A complex of a zinc dopant on an indium site and a molybdenum dopant on an indium site (Zn_In–Mo_In) in cubic In2O3 (charge +2, on the In site with 6 O at 2.13 to 2.23 Å, atom: Zn with 4 O at 1.96 to 2.14 Å, part of the defect) was studied in r2SCAN ΔSCF (remark: such values missed their lab check, which had only other elements), where its Zn 2p binding energy minus that of zinc substituting for indium in charge state -1 equals 1.35 eV, its initial-state term of ΔE_B(Zn 2p) (reference: Zn on the In site, defect charge -1) equals 1.56 eV and its Zn 2p XPS shift due to final-state effects (referenced to zinc substituting for indium in the -1 charge state) equals -0.21 eV.
Within DFT-PBEsol, wurtzite ZnO with Li on 16.7% of the cation sites and Ga on 16.7% of the cation sites (stress-free, one quasi-random Zn32Li8Ga8O48 cell, uniform polarization reversal through the layered hexagonal structure) (remark: not checked against measurements) is found to have a polarization switching barrier of 82.2 meV per formula unit, an energy of the polarization-reversed state with respect to the starting state, for a fixed dopant arrangement of 2.7 meV per formula unit and a half the switched polarization along c of 86.3 μC/cm².
Within r2SCAN ΔSCF on r2SCAN+rVV10 geometries, a surface O atom (bonded to 3 Ti, and to C of the adsorbate; 0.1 Å above the adsorbate-free surface's top heavy atom) beside intact adsorbed CF2 on TiN(111), with a full layer of O in the places of the next N, and H on one O in three (coverage 1.08 per nm²) (remark: its lab check passed, but had no case like this; an idealized termination; at best metastable, as a reacted form is lower) is found to have an O 1s core-level binding energy (CLBE, Fermi-level reference, aligned to one measured peak) of 532.44 eV.
Within DFT-PBEsol, the band of the antisymmetric N-C stretch of CH3 bonded to N (2 modes per cell) at the reacting site after the step Si-H* + HfCp(NMe2)3 → Si-Hf(C5H5)(NMe2)2* + HNMe2 on Si(100)-(2×1)-H phase with all dimers doubly occupied as H–Si–Si–H (cell area 1.2 nm²) (remark: not checked against measurements; the product may have lower forms) is found to have a surface-normal component of the infrared intensity per cell of 8.5 km/mol.
The etch step (*O)SiF3 + HF(g) + NH3(g) → *OH + NH3(g) + SiF4(g) (HF breaking the last Si-O back bond, with NH3 as the proton's relay) on (101) surface of α-cristobalite SiO2 with a single-silanol density of 4.9 nm⁻² (1.63 nm² surface cell) was studied in r2SCAN+rVV10 (remark: this method missed its lab check on barriers; a barrierless path may exist; a higher saddle may lie on the way; a lower path may exist; a proton is already shared or passed in the adsorbed state; the saddle covers only a later part of the step), where its E_act (adsorbed reactants → TS) equals 0.72 eV and its largest forward energy span between any two states of the reaction profile, including desorption equals 1.93 eV.
Within transition-state theory on r2SCAN+rVV10, the etch step (*N)2SiF2 + H(g) → (*N)SiF2• + *NH (H• breaking the Si-N back bond, from the N side; once the site has reacted with 1 HF) on amorphous Si3N4 with surface concentrations [F] = 4.3 nm⁻² and [NH] = 4.3 nm⁻² (1.16 nm² cell, site where one silicon atom initially has bonds of 1.58 and 1.58 Å to fluorine and 1.72 and 1.74 Å to nitrogen and loses the 1.74 Å bond) (remark: this method missed its lab check on barriers; a lower path may exist; its edge-sharing tetrahedra may be unusually reactive; one patch of a glass that a learned potential made; one site of one small amorphous model; semilocal DFT tends to lower or remove radicals' barriers; the surface is metastable, as it has a lower form) is found to have a log10 of the elementary-step rate per free surface site in s⁻¹ from the gas at p = 1 Torr and T = 25 °C of -15.4, a log10 of the elementary-step rate per free surface site in s⁻¹ from the gas at p = 1 Torr and T = 250 °C of -6.7, a log10 of the elementary-step rate per free surface site in s⁻¹ from the gas at p = 1 Torr and T = 600 °C of -2.0 and a log base 10 of the per-second reaction rate constant of the adsorbed species at 25 °C of -10.5.
Within RPBE//rev-vdW-DF2, the reaction SiH4* + Cl* → SiH3* + HCl* on Mo(321) precovered with 7.2 Cl per nm² (1.11 nm² cell) (remark: an adsorbed state may be short-lived; it may split as it lands; the barrier may be far too high, as the path may not begin at the reactant's lowest pose; the layer rearranges into a higher form than its reference, and a lower one may exist; the path's real top is probably higher; a lower path, on which other bonds change too, may exist; only an estimate, as no saddle converged) is found to have an activation energy E_a (reference: reactants adsorbed separately) of 3.22 eV.
Within LAK on r2SCAN geometries, MgZnO2 (Pmc21) with Si on 6.25% of the Zn sites (1.3×10²¹ cm⁻³) (ordered alloy, periodic array of neutral dopants, at the undoped r2SCAN lattice, no spin-orbit coupling) (remark: the same calculation in HSE06 missed its lab check) is found to have a theoretical band gap change of the undoped host at the same electron concentration in a jellium background of -0.028 eV, a shift of the absorption edge to higher energy in the dopant-free host with the same number of extra electrons in jellium of 1.556 eV, a m*_e,opt of the undoped host at matched carrier density with jellium compensation of 0.595 m_0 and an unscreened plasma energy ħω_p of the undoped host at the same electron density in jellium of 2.48 eV.
Within HSE06 on r2SCAN geometries, an O atom (bonded to 3 Zn; 3.25 Å from the defect) at an O vacancy holding one H (charge -1; as H on metal; the missing O was bonded to 1 Ga and 2 Zn; nearest metals Ga at 1.7 Å, Zn at 2.0 Å, Zn at 2.3 Å, Zn at 2.8 Å and Ga at 3.6 Å) in amorphous gallium zinc oxide with an atomic Ga:Zn ratio of 1:1 (remark: such values missed their lab check; a learned potential made the glass; it may ionize in a larger cell; metals trap two of the electrons) is found to have a C_Q(¹⁷O) of 5.33 MHz.
Within HSE06 on r2SCAN+rVV10 geometries, zinc blende ZnO with Na on 16.7% of the cation sites and B on 16.7% of the cation sites (stress-free, one quasi-random Zn32Na8B8O48 cell) (remark: this method missed its lab check) is found to have a theoretical E_gap (counting any defect levels) of 2.6 eV.
a 4-atom Sb cluster on bare RuAl(110) (lowest form found, unreacted with the surface) was studied in r2SCAN+rVV10 (remark: this method missed its lab check; the program warned about an electronic state; the slab's magnetism may be an artefact), where its cluster binding energy per atom vs. separated adatoms on the surface (positive = bound) equals 0.02 eV, its adatom detachment energy (one atom, final state an isolated adatom) equals 0.07 eV, its mean adsorption energy per atom relative to free atoms (positive = exothermic) equals 4.36 eV and its fragmentation energy into adsorbed clusters of 2 and 2 atoms equals 0.01 eV.
Within harmonic transition-state theory on RPBE//rev-vdW-DF2, the reaction AlH(hfac)* → Al(hfac)* + H* on Ir(111) (hfac: hexafluoroacetylacetonate) (remark: no saddle was found on the path) is found to have a lg(k_rev/s⁻¹) at 300 °C, site-normalised, unit coverages of 13.0.
gaseous SnF(hmds) (name: (bis(trimethylsilyl)amido)fluorotin) was studied in ωB97M-V//ωB97X-D3(BJ), where its N 2p contribution to the orbital from which the electron is removed in vertical ionisation equals 59 %, its C 2p contribution to the orbital from which the electron is removed in vertical ionisation equals 24 %, its Sn 5p contribution to the orbital from which the electron is removed in vertical ionisation equals 6 % and its r_rms of the orbital vacated on vertical ionisation equals 2.0 Å.
An O atom (neighbours Ga at 1.88 Å (which has 4 O), Ga at 1.92 Å (3 O), Ga at 1.96 Å (5 O); 5.45 Å from the defect) at an O vacancy holding one H (charge 0; as H on metal; the missing O was bonded to 1 In and 2 Ga; nearest metals Ga at 1.8 Å, Ga at 2.2 Å, In at 2.4 Å, In at 3.2 Å and In at 3.7 Å) in a-InGaZnO4 model prepared by cooling at 3 K/ps was studied in LAK on r2SCAN geometries (remark: a learned potential made the glass; it may ionize in a larger cell; this form is never the stable one in HSE06), where its site-projected s spin magnetisation (PAW sphere) equals 0.010 electrons and its p-projected spin density integrated over the atomic PAW sphere equals 0.058 electrons.
Within HSE06 (partly with r2SCAN force constants) + T-matrix, Se on O's site in beta-Ga2O3 (C2/m) (threefold (two octahedral Ga neighbors) O site, charge +2, Se relaxed off the site) (remark: not checked against measurements; the defect's scattering is probably a little low; a charged defect's resonance can depend on the cell's size) is found to have a ν_res, lowest resonant scattering frequency of phonons, sharp or broad, from phase shifts of 2.3 THz.
An In atom (with a share of the trapped electrons; neighbours O at 2.09, 2.15, 2.16 and 2.45 Å; nearest metal Ga at 2.54 Å; 2.69 Å from the defect) at an O vacancy holding one H (charge -1; as H on metal; the missing O was bonded to 3 In and 1 Ga; nearest metals Ga at 1.8 Å, In at 2.2 Å, In at 2.4 Å, In at 2.7 Å and Ga at 2.8 Å) in amorphous indium gallium oxide with an atomic In:Ga ratio of 1:2 was studied in HSE06 on r2SCAN geometries (remark: such values missed their lab check, which had only other elements; a learned potential made the glass; metals trap two of the electrons, and in HSE06 such forms are almost never as stable as charge +1; includes a lasting rearrangement of the glass), where its indium-115 quadrupolar coupling C_Q equals -517 MHz and its asymmetry parameter η of the electric field gradient tensor equals 0.23.
Within r2SCAN+rVV10, Hf0.5Zr0.5O2, tetragonal, S.G. P42/nmc, cation sites 3.12% La and 3.12% P (σ = 0, single SQS configuration, Hf15Zr15LaPO64) (remark: the tetragonal cell is distorted, and is tetragonal only on average) is found to have an ECN(P) of 4.0, an average bond distance of P to its bonded neighbors of 1.561 Å, an ECN(O) of 3.1 and an average bond distance of O to its bonded neighbors of 2.105 Å.
Within PBEsol on HSE06 geometries, a complex of an aluminum dopant on a silicon site and an aluminum dopant on a silicon site (Al_Si–Al_Si) in 3C-SiC (3C polytype, charge -1, spin 1/2, about C2v symmetry, nucleus: C with 4 Si at 1.87 to 1.89 Å, 3.0 Å from the atom with the most spin, mean of 4 alike) is found to have a ¹³C isotropic hyperfine parameter a_iso of 1.69 MHz, an anisotropic ¹³C HFC A_aniso (A∥ = A_iso + 2A_aniso) of 2.54 MHz and a net spin within the atom's Voronoi cell of 0.022 electrons.
An O atom (bonded to 4 Zn; 3.86 Å from the defect) at an O vacancy holding one H (charge -1; as H on metal; the missing O was bonded to 1 Ga and 3 Zn; nearest metals Zn at 1.5 Å, Ga at 1.7 Å, Zn at 2.0 Å, Zn at 2.3 Å and Ga at 3.4 Å) in In-Ga-Zn oxide (amorphous, 1:3:6 metal atomic ratio) was studied in HSE06 on r2SCAN geometries (remark: such values missed their lab check; a learned potential made the glass; metals trap two of the electrons, and in HSE06 such forms are almost never as stable as charge +1), where its C_Q(¹⁷O) equals 4.43 MHz.
The reaction CH3* + H* → CH4(g) (recombinative desorption) at two bonded surface atoms (Ga-CH3 and N-H) on GaN(10-10), clean except for one Mg in the nearest like top site not bonded to the site (1.32 nm² surface cell) was studied in HSE06-D3(BJ)//r2SCAN+rVV10 (remark: not checked against measurements), where its reaction energy to the separated products equals 1.56 eV, its energy change of reaction up to the adsorbed products equals 1.27 eV and its desorption energy of the gas-phase product equals 0.29 eV.
An S atom (in F3S; bonded to 3 F, and to O of the surface) of reacted SF4 (split into F3S (on O) and F (on Al)) on bare α-Al2O3(0001) (coverage 0.73 per nm²) was studied in HSE06 ΔSCF on r2SCAN+rVV10 geometries (remark: its lab check passed, but had no case like this; other products may be lower; less sure, as electrons probably drifted into a level that the hole pulls down; functionals disagree widely), where its S 2p3/2 core-level binding energy (CLBE, from the surface's pre-adsorption vacuum level, aligned to one measured peak) equals 175.54 eV.
Re solute in trigonal Ta2C (P-3m1, #164) (chemical potentials bounded by the elemental phases or spontaneous vacancy formation, competing compounds not considered) was studied in RPBE on r2SCAN geometries (remark: not checked against measurements), where its equilibrium interstitial diffusion activation energy Q in the Ta-rich limit, measured from its lowest-energy site equals 8.55 eV and its equilibrium interstitial diffusion activation energy Q in the C-rich limit, measured from its lowest-energy site equals 9.55 eV.
An aluminum dopant on a titanium site (Al_Ti) in anatase TiO2 (total spin moment of 2 μB in the +1 charge state and 1 μB in the 0 charge state) was studied in DD-r2SCAN (remark: the same atoms are lower as another defect; such values missed their lab check), where its energy of the effective phonon mode at charge +1, 1D configuration coordinate for the +1/0 transition equals 38 meV, its relaxation energy in charge state 0, from the equilibrium geometry of charge state +1 equals 1.41 eV, its Huang–Rhys factor on the q = 0 potential energy surface, starting from the q = +1 structure equals 29, its energy of the effective phonon mode at charge 0, 1D configuration coordinate for the +1/0 transition equals 43 meV and its photoluminescence linewidth at 0 K for recombination of a conduction-band electron with the defect in charge state +1 equals 0.61 eV.
Within PBEsol on HSE06 geometries, a complex of an oxygen vacancy defect and a strontium dopant on a hafnium site (Vac_O–Sr_Hf) in ZrHfO4 (Pc, #7) (polar orthorhombic phase, Hf and Zr in alternate (001) planes, charge -1, spin 1/2, on the O site with 2 Hf and 1 Zr at a mean 2.11 Å, about C1 symmetry, nucleus: Hf with 6 O at 2.03 to 2.22 Å, 3.59 Å from the atom with the most spin) (remark: the isotropic part lacks core polarization) is found to have an isotropic hyperfine coupling constant of ¹⁷⁷Hf of 73.1 MHz and an axial part (A∥ − A_iso)/2 of the ¹⁷⁷Hf hyperfine tensor of 9.33 MHz.
Within DFT-r2SCAN, an In atom (bonded to 5 O and 1 H; to 6 O without the defect; 1.97 Å from the defect) at an O vacancy holding one H (charge +1; as H on metal; the missing O was bonded to 2 In, 1 Ga and 1 Zn; nearest metals Zn at 2.0 Å, In at 2.2 Å, In at 2.3 Å, Ga at 2.5 Å and In at 3.3 Å) in In-Ga-Zn oxide (amorphous, 1:2:1 metal atomic ratio) (remark: such values missed their lab check, which had only other elements; a learned potential made the glass) is found to have an indium-115 quadrupolar coupling C_Q of 163 MHz and an asymmetry parameter η of the electric field gradient tensor of 0.64.
the reaction Pt(cyclo[CCHCHCHCH])* → Pt* + cyclo[CCHCHCHCH]* on Pt(111) was studied in RPBE//rev-vdW-DF2 (remark: an adsorbate's ring lies on the surface, and has nearly left its metal; the saddle has no imaginary mode on a rigid slab), where its forward barrier E_a,fwd, referenced to the adsorbed reactant equals 0.85 eV.
the gas-phase abstraction Ti(N(CH3)2)2Cl2 + SiCl3 → Ti(N(CH3)2)2Cl + SiCl4 was studied in PW6B95-D3(BJ)//ωB97X-D3(BJ) (remark: the same calculation in ωB97M-V missed its lab check on activation energies), where its ΔH‡(298 K) relative to separated reactants on the doublet surface equals -12.6 kJ mol⁻¹.
bond scission in MoBr4* giving MoBr3* + Br* on Si-terminated tetragonal MoSi2(112) after adsorption of an additional 16.9 Si atoms nm⁻² (surface cell area 1.24 nm²) was studied in harmonic transition-state theory on optB88-vdW//rev-vdW-DF2 (remark: the same calculation in rev-vdW-DF2 missed its lab check on clean surfaces' barriers; the layer has a lower arrangement that the search missed; the saddle has no imaginary mode on a rigid slab; the surface itself rearranges; counts from the reactant's rearranged layer; may be too fast, as any rise to the separated fragments isn't counted), where its log10 of the reactive uptake coefficient per gas-surface collision at T = 300 °C equals 0.0.
Within r2SCAN with half a core hole, an O atom (neighbours Ga at 1.96 Å (which has 5 O), Zn at 2.06 Å (5 O), In at 2.11 Å (5 O), In at 2.32 Å (5 O); 2.42 Å from the defect) at an O vacancy (charge +2; the missing O was bonded to 2 In, 1 Ga and 1 Zn; nearest metals In at 2.1 Å, Ga at 2.2 Å, In at 2.3 Å, Zn at 2.6 Å and In at 3.2 Å) in amorphous In-Ga-Zn oxide (In:Ga:Zn = 2:3:1) (remark: such values missed their lab check; a learned potential made the glass) is found to have a ΔE_onset (O K-edge XAS, relative to the same atom without the defect) of -0.19 eV and a change in oxygen K-edge X-ray absorption centroid energy from that of the same atom without the defect of -0.38 eV.
A complex of the hydrogen interstitial and a strontium dopant on a lanthanum site (H_i–Sr_La) in A-La2O3 (most stable configuration of each charge state) was studied in DFT-HSE06 (remark: not checked against measurements), where its defect relaxation volume for q = 0 equals 6.0 Å³, its slope of the defect formation energy versus biaxial strain in the (001) plane (tensile positive) for charge state 0 equals -101 meV/%, its strain derivative of the defect formation energy for uniaxial stress along [100] (tensile strain positive), charge state 0, minimum over defect orientations equals -44 meV/% and its strain sensitivity of the defect formation energy under [100] uniaxial tensile stress, signed maximum over orientations (q = 0) equals 1 meV/%.
Within HSE06-D3(BJ)//r2SCAN+rVV10, the reaction O-H* + AlCl3 → O-AlCl2* + HCl (first ligand exchange) on hydroxylated m-ZrO2(-111) with 2.3 terminal OH, 2.3 bridging OH and 2.3 H2O per nm² (1.33 nm² supercell) (remark: not checked against measurements; other bonds change too) is found to have a reaction energy with reactants and products at infinite separation of -2.22 eV, a ΔE (separated reactants → adsorbed products, before desorption) of -2.89 eV and an E_des of the gas-phase product of 0.67 eV.
Within r2SCAN+rVV10//rev-vdW-DF2, the reaction Si2H6* → 2 SiH3* on Si-terminated TaSi2(10-12) precovered with 9.2 Cl per nm² (1.53 nm² cell) (remark: the same calculation in rev-vdW-DF2 missed its lab check on clean surfaces' barriers; the surface itself rearranges; the layer rearranges into a higher form than its reference, and a lower one may exist; the layer has a lower arrangement that the search missed; counts from the reactant's rearranged layer; the top may be too high, as its layer is in a higher form than the reactant's; may include a further rebuilding of the surface; the layer is metastable; only an estimate, as no saddle converged) is found to have a reverse activation barrier from the separately adsorbed products of 1.51 eV.